DFT results

| formula | case | functional | remark | result |
|---|---|---|---|---|
| unmodified tungsten (110) | ordered monolayer of the phosphonic acid C6H7O3P (R-PO(OH)2 → RPO3H* + ½ H2, R = phenyl), 4.72 molecules per square nanometre, with 2 in the computational cell | r2SCAN+rVV10 on rev-vdW-DF2 geometries | this kind of calculation missed its lab check; such changes were mostly too negative | change in work function on coating -3.26 eV |
| clean Cu<sub>2</sub>O(111) surface | ordered monolayer of the thiol C2H6S (R-SH → RS* + H*, R = ethyl, H* on a surface anion), 4.84 molecules per square nanometre, with 3 in the computational cell | rev-vdW-DF2 | this kind of calculation missed its lab check; such changes were mostly too negative; a non-stoichiometric surface may be more stable; the molecules pull a cation off the surface, and may etch it | change in work function on coating (the step in the vacuum level, with no band bending) -1.49 eV |
| pristine m-HfO<sub>2</sub>(001) | ordered monolayer of the amine C8H19N (R-NH2 → RNH2*, R = octyl), 3.79 molecules per square nanometre, with 1 in the computational cell | BEEF-vdW on rev-vdW-DF2 geometries | this kind of calculation missed its lab check; such changes were mostly too negative | change in work function on coating (the step in the vacuum level, with no band bending) -2.49 eV |
| clean (101) facet of anatase-phase TiO<sub>2</sub> | ordered monolayer of the alcohol C12H26O (R-OH → RO* + H*, R = dodecyl, H* on a surface anion), 3.45 molecules per square nanometre, with 2 in the computational cell | BEEF-vdW on rev-vdW-DF2 geometries | this kind of calculation missed its lab check; such changes were mostly too negative; protons moved, so the layer isn't quite the equation's product | change in work function on coating (the step in the vacuum level, with no band bending) -1.77 eV |
| unmodified copper (111) | ordered monolayer of the phosphonic acid C6H2F5O3P (R-PO(OH)2 → RPO3H* + ½ H2, R = pentafluorophenyl), 3.64 molecules per square nanometre, with 2 in the computational cell | rev-vdW-DF2 | this kind of calculation missed its lab check; such changes were mostly too negative | change in work function on coating 0.09 eV |
| unmodified molybdenum (110) | ordered monolayer of the phosphonic acid C2H7O3P (R-PO(OH)2 → RPO3H* + ½ H2, R = ethyl), 4.77 molecules per square nanometre, with 1 in the computational cell | r2SCAN+rVV10 on rev-vdW-DF2 geometries | this kind of calculation missed its lab check; such changes were mostly too negative | change in work function on coating -2.83 eV |
| clean alpha-Al<sub>2</sub>O<sub>3</sub> (0001) | ordered monolayer of the thiol C8H18S (R-SH → RS* + H*, R = octyl, H* on a surface anion), 2.56 molecules per square nanometre, with 1 in the computational cell | optB88-vdW on rev-vdW-DF2 geometries | this kind of calculation missed its lab check; such changes were mostly too negative | change in work function on coating (the step in the vacuum level, with no band bending) 1.09 eV |
| α-cristobalite SiO<sub>2</sub>(101) with 4.9 Q³ silanols per nm² | ordered monolayer of the aminosilane C15H36N2Si (O-H* + R-SiMe2(NMe2) → O-SiMe2R* + HNMe2, R = 11-aminoundecyl), 2.45 molecules per square nanometre, with 2 in the computational cell | rev-vdW-DF2 | this kind of calculation missed its lab check; such changes were mostly too negative | change in work function on coating (the step in the vacuum level, with no band bending) -1.52 eV |
| bare monoclinic WO3(001) | ordered monolayer of the thiol C6H5F9S (R-SH → RS* + H*, R = 1H,1H,2H,2H-perfluorohexyl, H* on a surface anion), 3.69 molecules per nm², 2 per cell | r2SCAN+rVV10 on rev-vdW-DF2 geometries | this kind of calculation missed its lab check; such changes were mostly too negative; protons moved, so the layer isn't quite the equation's product | change in work function on coating (the step in the vacuum level, with no band bending) -0.58 eV |
| unmodified ruthenium (0001) | ordered monolayer of the thiol C11H24S (R-SH → RS* + ½ H2, R = undecyl), 3.97 molecules per square nanometre, with 1 in the computational cell | rev-vdW-DF2 | this kind of calculation missed its lab check; such changes were mostly too negative | change in work function on coating -2.16 eV |
| unmodified cobalt (0001) | ordered monolayer of the thiol C8H18S (R-SH → RS* + ½ H2, R = octyl), 5.44 molecules per square nanometre, with 2 in the computational cell | BEEF-vdW on rev-vdW-DF2 geometries | this kind of calculation missed its lab check; such changes were mostly too negative | change in work function on coating -1.52 eV |
| clean TiN(100) surface | ordered monolayer of the alkyne C10H18 (R-C≡CH → RCC* + ½ H2, R = octyl), 3.74 molecules per square nanometre, with 1 in the computational cell | r2SCAN+rVV10 on rev-vdW-DF2 geometries | this kind of calculation missed its lab check; such changes were mostly too negative | change in work function on coating 0.87 eV |